| crystal | symmetry | theory | compression modulus [GPa] |
|---|---|---|---|
| V5W3 | Cmmm | PET-MAD-S 1.6 (machine-learned potential) | 187 |
| Ba3Hf2ZrO9 | No. 65 | GGA-PBEsol | 167 |
| Ca2AuP | No. 225 | LDA | 68 |
| Rb2SrCd2O4 | No. 12 | MACE-MPA-0+D3(BJ) (machine-learned potential) | 44 |
| Ga4InAl2N7 | R3m | GGA-PBEsol | 231 |
| YHfSbO6 | No. 149 | SevenNet-0+D3(BJ) (machine-learned potential) | 144 |
| Hf2Pt2ZnHg | No. 12 | SevenNet-l3i5 (machine-learned potential) | 146 |
| MnGe4 | No. 229 | GGA-PBEsol | 75 |
| LaZnInGa2 | No. 44 | PET-OMAD-S (machine-learned potential) | 65 |
| La4Pt3O8 | No. 139 | GGA-PBEsol | 147 |
| SrEuIr4Ge4 | No. 65 | GGA-PBEsol | 124 |
| CoZnSb | No. 216 | MACE-MPA-0 (machine-learned potential) | 91 |